First-principles data

Zr$_{5}$VC$_{2}$N$_{4}$ (space group P$\bar{6}$m2)
functional: DFT (PBEsol)
enthalpy of formation: -1.30 eV/atom

Fr$_{4}$ZnAs$_{2}$ (space group R$\bar{3}$m)
functional: DFT (PBEsol)
enthalpy of formation: -0.36 eV/atom

iron monoboride (FeB) (space group Cmcm)
functional: r2SCAN meta-GGA
enthalpy of formation: -0.27 eV/atom
experiment: FeB (orthorhombic, Pnma): formation enthalpy = -71.2 kJ/mol

K2ZrH6 (space group P-62m)
functional: WC
enthalpy of formation: -0.47 eV/atom

In$_{4}$GaP$_{4}$Sb (space group Imm2)
functional: HSE06 hybrid DFT
enthalpy of formation: -0.29 eV/atom

NaLiCdO$_{2}$ (space group P3m1)
functional: WC
remark: doubtful: it includes the strain energy of another functional's geometry
enthalpy of formation: -1.36 eV/atom

ScAuIn (space group F$\bar{4}$3m)
functional: DFT-LDA
enthalpy of formation: -0.60 eV/atom

Ru$_{2}$PtNi (space group Pmmm)
functional: DFT-LDA
remark: doubtful: it includes the strain energy of another functional's geometry
enthalpy of formation: 0.12 eV/atom

full-Heusler MgPd$_{2}$Sb
functional: RPA@r2SCAN
enthalpy of formation: -0.65 eV/atom

TaWIr$_{10}$ (space group C2/m)
functional: r2SCAN meta-GGA
enthalpy of formation: -0.35 eV/atom

Sc$_{2}$ZnSb (space group Amm2)
functional: DFT (PBEsol)
enthalpy of formation: -0.65 eV/atom

BiSbS$_{2}$F$_{2}$ (space group Pmn2$_{1}$)
functional: r2SCAN+rVV10
enthalpy of formation: -1.37 eV/atom

SnNi$_{3}$Ge$_{2}$ (space group P6/mmm)
functional: DFT (PBEsol)
enthalpy of formation: -0.30 eV/atom

Rb5TlC2O6F2 (space group Pm)
functional: HSE06 hybrid DFT
enthalpy of formation: -1.89 eV/atom

Cd$_{4}$Mg$_{2}$Se$_{5}$Te (space group Cm)
functional: DFT-LDA
remark: doubtful: it includes the strain energy of another functional's geometry
enthalpy of formation: -0.68 eV/atom

Rh$_{5}$Zn (space group P4/mmm)
functional: r2SCAN meta-GGA
enthalpy of formation: -0.10 eV/atom

barium metatantalate (BaTa$_{2}$O$_{6}$) (space group Pbam)
functional: SOGGA
enthalpy of formation: -3.03 eV/atom

Y$_{2}$Sc$_{2}$O (space group P4/mmm)
functional: DFT (PBEsol)
enthalpy of formation: -1.20 eV/atom

PtNiCuAl$_{3}$ (space group P4mm)
functional: r2SCAN-L
enthalpy of formation: -0.59 eV/atom

MgGa$_{2}$Te$_{4}$ (space group I$\bar{4}$)
functional: rev-vdW-DF2
remark: doubtful: it includes the strain energy of another functional's geometry
enthalpy of formation: -0.46 eV/atom

SrSnP (space group P4/nmm)
functional: DFT (PBEsol)
enthalpy of formation: -0.78 eV/atom

Sr$_{2}$Ca$_{4}$TeSe$_{4}$S (space group C2)
functional: PET-MAD-S 1.6 (machine-learned potential)
enthalpy of formation: -2.28 eV/atom

ZrTaW$_{8}$ (space group P$\bar{1}$)
functional: DFT (PBEsol)
enthalpy of formation: 0.00 eV/atom

ZnIn3AsS4 (space group P1)
functional: DFT (PBEsol)
enthalpy of formation: -0.53 eV/atom